Computed values

Q: What does r2SCAN+rVV10 shifted to the HSE06 gap give for Zn$_2$IrBr$_8$ [#12]?
A: The calculated E$_{onset}$ − E$_g$ is 0.04 eV, the lowest photon energy with direct absorption coefficient α$_{dir}$ ≥ 10 μm⁻¹ is 1.31 eV and the η$_{max}$ of an ideal 0.5 μm thick solar cell (direct transitions only) is 30.9 %.

Task: estimate the r2SCAN+U shifted to the HSE06 gap result for LuV$_2$O$_6$ [#2].
Answer: calculated E$_{onset}$ − E$_g$ 0.01 eV, lowest photon energy with direct absorption coefficient α$_{dir}$ ≥ 10 μm⁻¹ 2.66 eV, direct absorption coefficient at 589 nm 0.00 per μm and η$_{max}$ of an ideal 0.5 μm thick solar cell (direct transitions only) 9.7 %

Q: What does r2SCAN shifted to the HSE06 gap give for Li$_3$AlAs$_2$ [#72]?
A: The calculated E$_{onset}$ − E$_g$ is 0.76 eV, the lowest photon energy with direct absorption coefficient α$_{dir}$ ≥ 10 μm⁻¹ is 2.97 eV, the direct absorption coefficient at 589 nm is 0.057 per μm and the η$_{max}$ of an ideal 0.5 μm thick solar cell (direct transitions only) is 9.7 %.

Task: estimate the r2SCAN+rVV10 shifted to the HSE06 gap result for Ba$_2$AgInTe$_5$ [#36].
Answer: calculated E$_{onset}$ − E$_g$ 0.32 eV, lowest photon energy with direct absorption coefficient α$_{dir}$ ≥ 10 μm⁻¹ 1.77 eV, direct absorption coefficient at 589 nm 17 per μm and η$_{max}$ of an ideal 0.5 μm thick solar cell (direct transitions only) 23.5 %

Q: What does r2SCAN+rVV10 shifted to the HSE06 gap give for YAgNpS$_4$ [#74]?
A: The calculated E$_{onset}$ − E$_g$ is 0.29 eV, the lowest photon energy with direct absorption coefficient α$_{dir}$ ≥ 10 μm⁻¹ is 2.79 eV, the direct absorption coefficient at 589 nm is 0.00 per μm and the η$_{max}$ of an ideal 0.5 μm thick solar cell (direct transitions only) is 9.2 %.

Q: What does r2SCAN shifted to the HSE06 gap + SOC give for 3R-WSe$_2$?
A: The calculated E$_{onset}$ − E$_g$ is 0.35 eV, the lowest photon energy with direct absorption coefficient α$_{dir}$ ≥ 10 μm⁻¹ is 2.20 eV, the direct absorption coefficient at 589 nm is 5.4 per μm and the η$_{max}$ of an ideal 0.5 μm thick solar cell (direct transitions only) is 21.3 %.

Task: estimate the r2SCAN+U shifted to the HSE06 gap result for V$_4$O$_7$F$_5$ [#1].
Answer: calculated E$_{onset}$ − E$_g$ 0.03 eV, lowest photon energy with direct absorption coefficient α$_{dir}$ ≥ 10 μm⁻¹ 2.94 eV, direct absorption coefficient at 589 nm 0.00 per μm and η$_{max}$ of an ideal 0.5 μm thick solar cell (direct transitions only) 11.4 %

Q: What does r2SCAN+rVV10 shifted to the HSE06 gap give for KCrP2Se4S3 [C2]?
A: The calculated E$_{onset}$ − E$_g$ is 0.06 eV, the lowest photon energy with direct absorption coefficient α$_{dir}$ ≥ 10 μm⁻¹ is 2.96 eV, the direct absorption coefficient at 589 nm is 0.00 per μm and the η$_{max}$ of an ideal 0.5 μm thick solar cell (direct transitions only) is 8.9 %.

Task: estimate the r2SCAN+rVV10 shifted to the HSE06 gap result for Sb$_2$AsP [#8].
Answer: calculated E$_{onset}$ − E$_g$ 0.22 eV, lowest photon energy with direct absorption coefficient α$_{dir}$ ≥ 10 μm⁻¹ 1.58 eV, direct absorption coefficient at 589 nm 27 per μm and η$_{max}$ of an ideal 0.5 μm thick solar cell (direct transitions only) 8.2 %

Q: What does r2SCAN+rVV10 shifted to the HSE06 gap give for Ca$_3$HoSb$_3$ [#9] (remark: 4f levels left out)?
A: The calculated E$_{onset}$ − E$_g$ is 0.32 eV, the lowest photon energy with direct absorption coefficient α$_{dir}$ ≥ 10 μm⁻¹ is 1.66 eV, the direct absorption coefficient at 589 nm is 36 per μm and the η$_{max}$ of an ideal 0.5 μm thick solar cell (direct transitions only) is 22.3 %.

Task: estimate the r2SCAN shifted to the HSE06 gap result for In$_2$Nb$_3$F$_9$ [#12].
Answer: calculated E$_{onset}$ − E$_g$ 0.02 eV, lowest photon energy with direct absorption coefficient α$_{dir}$ ≥ 10 μm⁻¹ 2.09 eV, direct absorption coefficient at 589 nm 25 per μm and η$_{max}$ of an ideal 0.5 μm thick solar cell (direct transitions only) 12.3 %

Q: What does r2SCAN+rVV10 shifted to the HSE06 gap give for Tl$_3$SbS$_4$ [#2]?
A: The calculated E$_{onset}$ − E$_g$ is 0.30 eV, the lowest photon energy with direct absorption coefficient α$_{dir}$ ≥ 10 μm⁻¹ is 2.68 eV, the direct absorption coefficient at 589 nm is 0.00 per μm and the η$_{max}$ of an ideal 0.5 μm thick solar cell (direct transitions only) is 14.3 %.

Task: estimate the r2SCAN shifted to the HSE06 gap result for T′-La$_2$CuO$_4$.
Answer: calculated E$_{onset}$ − E$_g$ 0.68 eV, lowest photon energy with direct absorption coefficient α$_{dir}$ ≥ 10 μm⁻¹ 3.02 eV, direct absorption coefficient at 589 nm 0.00 per μm and η$_{max}$ of an ideal 0.5 μm thick solar cell (direct transitions only) 4.7 %

Q: What does r2SCAN+U shifted to the HSE06 gap give for K$_2$NaUBr$_8$ [#10]?
A: The calculated E$_{onset}$ − E$_g$ is 0.07 eV, the lowest photon energy with direct absorption coefficient α$_{dir}$ ≥ 10 μm⁻¹ is 3.05 eV, the direct absorption coefficient at 589 nm is 7.5 per μm and the η$_{max}$ of an ideal 0.5 μm thick solar cell (direct transitions only) is 24.0 %.

Task: estimate the r2SCAN+rVV10 shifted to the HSE06 gap result for SrGdCuTeSe$_2$ [#63].
Answer: calculated E$_{onset}$ − E$_g$ 0.79 eV, lowest photon energy with direct absorption coefficient α$_{dir}$ ≥ 10 μm⁻¹ 3.05 eV, direct absorption coefficient at 589 nm 0.40 per μm and η$_{max}$ of an ideal 0.5 μm thick solar cell (direct transitions only) 12.9 %

Q: What does r2SCAN+rVV10 shifted to the HSE06 gap give for UTl₂KBr₈ [P2/m]?
A: The calculated E$_{onset}$ − E$_g$ is 0.10 eV, the lowest photon energy with direct absorption coefficient α$_{dir}$ ≥ 10 μm⁻¹ is 2.19 eV, the direct absorption coefficient at 589 nm is 9.1 per μm and the η$_{max}$ of an ideal 0.5 μm thick solar cell (direct transitions only) is 28.3 %.

Task: estimate the r2SCAN+rVV10 shifted to the HSE06 gap result for RbKSn2As2 [P3m1].
Answer: calculated E$_{onset}$ − E$_g$ 0.28 eV, lowest photon energy with direct absorption coefficient α$_{dir}$ ≥ 10 μm⁻¹ 2.18 eV, direct absorption coefficient at 589 nm 9.1 per μm and η$_{max}$ of an ideal 0.5 μm thick solar cell (direct transitions only) 21.7 %

Q: What does r2SCAN+rVV10 shifted to the HSE06 gap give for BaZnSe$_2$ [#26]?
A: The calculated E$_{onset}$ − E$_g$ is 0.07 eV, the lowest photon energy with direct absorption coefficient α$_{dir}$ ≥ 10 μm⁻¹ is 3.06 eV, the direct absorption coefficient at 589 nm is 1.8 per μm and the η$_{max}$ of an ideal 0.5 μm thick solar cell (direct transitions only) is 20.9 %.

Task: estimate the r2SCAN+rVV10 shifted to the HSE06 gap result for Ba$_2$MnSe$_3$ [#62].
Answer: calculated E$_{onset}$ − E$_g$ 0.49 eV, lowest photon energy with direct absorption coefficient α$_{dir}$ ≥ 10 μm⁻¹ 3.47 eV, direct absorption coefficient at 589 nm 0.00 per μm and η$_{max}$ of an ideal 0.5 μm thick solar cell (direct transitions only) 4.2 %

Q: What does r2SCAN shifted to the HSE06 gap give for Sm$_2$ReO$_5$ [#85] (remark: 4f levels left out)?
A: The calculated E$_{onset}$ − E$_g$ is 0.50 eV, the lowest photon energy with direct absorption coefficient α$_{dir}$ ≥ 10 μm⁻¹ is 3.72 eV, the direct absorption coefficient at 589 nm is 0.012 per μm and the η$_{max}$ of an ideal 0.5 μm thick solar cell (direct transitions only) is 9.8 %.

Q: What does r2SCAN+U shifted to the HSE06 gap give for TbMnO3 [Pnma] (remark: 4f levels left out)?
A: The calculated E$_{onset}$ − E$_g$ is 0.78 eV, the lowest photon energy with direct absorption coefficient α$_{dir}$ ≥ 10 μm⁻¹ is 2.94 eV, the direct absorption coefficient at 589 nm is 0.018 per μm and the η$_{max}$ of an ideal 0.5 μm thick solar cell (direct transitions only) is 6.7 %.

Task: estimate the r2SCAN+U shifted to the HSE06 gap result for ZnCrO$_3$ [#15].
Answer: calculated E$_{onset}$ − E$_g$ 0.08 eV, lowest photon energy with direct absorption coefficient α$_{dir}$ ≥ 10 μm⁻¹ 2.07 eV, direct absorption coefficient at 589 nm 18 per μm and η$_{max}$ of an ideal 0.5 μm thick solar cell (direct transitions only) 24.8 %

Q: What does r2SCAN shifted to the HSE06 gap give for Rb2Ni2CoS4 [Fmmm]?
A: The calculated E$_{onset}$ − E$_g$ is 0.24 eV, the lowest photon energy with direct absorption coefficient α$_{dir}$ ≥ 10 μm⁻¹ is 2.89 eV, the direct absorption coefficient at 589 nm is 0.00 per μm and the η$_{max}$ of an ideal 0.5 μm thick solar cell (direct transitions only) is 11.5 %.

Task: estimate the r2SCAN+rVV10 shifted to the HSE06 gap result for Li2SrGeTe4 [I-42m].
Answer: calculated E$_{onset}$ − E$_g$ 1.26 eV, lowest photon energy with direct absorption coefficient α$_{dir}$ ≥ 10 μm⁻¹ 2.67 eV, direct absorption coefficient at 589 nm 1.3 per μm and η$_{max}$ of an ideal 0.5 μm thick solar cell (direct transitions only) 8.3 %